- β-silicon nitride, Vac_N–Al_Si pair, charge +1, spin 1/2, on the N site with 3 Si at a mean 1.73 Å, about Cs symmetry, nucleus: N with 3 Si at 1.69 to 1.76 Å, 1.69 Å from the atom with the most spin, mean of 2 alike, the lower in isotropic coupling's size of 2 such: DD-PBE0 on HSE06 geometries (remark: this charge is never the stable one) isotropic hyperfine parameter A_iso of ¹⁴N 5.43 MHz, dipolar hyperfine coupling T of ¹⁴N (A∥ = A_iso + 2T) 1.46 MHz, quadrupolar coupling constant CQ for nitrogen-14 -2.28 MHz, spin density integrated over the atom's Voronoi cell 0.026 electrons